First-principles data

Task: estimate the r²SCAN result for InGa2PSb2 (I-4m2) (on the lattice of InGa2PAs2).
Answer: calculated electronic band gap 0.32 eV